Simulation summary

Compound  Space group  Case  Theory  Remark  Result
cubic TiC  Fm-3m, No. 225  interstitial nitrogen atom, most stable site, N takes a site of C and pushes that atom out, N next to 6 Ti, host C displaced off the lattice sites  DFT (r2SCAN)  -  ħω_min of the three N normal modes (frozen host) 59 meV; energy quantum of the second-highest of the three localised nitrogen vibrations with the host held fixed 60 meV; vibrational quantum hν of N in a rigid host (stiffest of three modes) 80 meV
cubic Ni<sub>3</sub>Al  Pm-3m, No. 221  N<sub>i</sub> diffusion, at the highest saddle for diffusion in three dimensions, N next to 3 Ni and 1 Al  DFT (r2SCAN)  run without spin, though r2SCAN would give the crystal moments  lower vibrational energy ħω of N perpendicular to the migration path (host atoms fixed) 74 meV; higher vibrational energy ħω of N perpendicular to the migration path (host atoms fixed) 99 meV